DFT results

formula & space group & case & method & film refractive index at 365 nm & film extinction coefficient at 365 nm \\
\hline
CdAl$_2$SnSb$_4$ & I$\bar{4}$ & gap: own, wavelength: 365, period: 100, width: 30, height: 150 & r²SCAN+rVV10, with independent particles & 3.89 & 2.56 \\
Ti$_3$Sn$_{11}$O$_7$ & P2$_1$ & gap: HSE06, wavelength: 365, period: 100, width: 30, height: 150 & r²SCAN, with independent particles & 3.32 & 2.70 \\
IrSiSe & P21/c & gap: G0W0, wavelength: 365, period: 100, width: 30, height: 150 & r²SCAN+rVV10 with the gap of G0W0@r²SCAN, with independent particles & 4.24 & 1.41 \\
TaW2GeSi5 & I4mm & gap: HSE06, wavelength: 365, period: 100, width: 27, height: 150 & r²SCAN, with independent particles & 4.05 & 2.50 \\
Ag2Pd3O9 & Immm & gap: HSE06, wavelength: 365, period: 100, width: 30, height: 150 & r²SCAN, with independent particles & 2.71 & 2.91 \\
Bi$_2$SnS$_4$ & Pnma & gap: own, wavelength: 365, period: 100, width: 30, height: 150 & r²SCAN, with independent particles & 3.74 & 2.69 \\
Sc$_3$ZrRh$_4$AsTe$_3$ & P$\bar{4}$3m & gap: HSE06, wavelength: 365, period: 100, width: 30, height: 150 & r²SCAN with the gap of HSE06, with independent particles & 3.46 & 2.32 \\
ErZr3Ru4 & Im-3m & gap: HSE06, wavelength: 365, period: 100, width: 30, height: 150 & r²SCAN+U, with independent particles & 3.53 & 2.31 \\
ScRhSi & Pnma & gap: HSE06, wavelength: 365, period: 100, width: 30, height: 150 & PBEsol, with independent particles & 2.55 & 2.32 \\
ordered Ga$_{0.5}$Al$_{0.5}$Sb & P$\bar{4}$m2 & gap: own, wavelength: 365, period: 100, width: 30, height: 150 & r²SCAN with the gap of VASP's r²SCAN, with independent particles & 4.49 & 2.14 \\
Lu$_5$In$_5$Te$_8$Se$_2$ & R$\bar{3}$m & gap: HSE06, wavelength: 365, period: 100, width: 30, height: 180 & r²SCAN with the gap of HSE06, with independent particles & 4.06 & 2.49 \\
W$_{12}$Si$_{23}$Bi$_4$As & P4/nmm & gap: HSE06, wavelength: 365, period: 100, width: 30, height: 150 & r²SCAN, with independent particles & 3.87 & 2.38 \\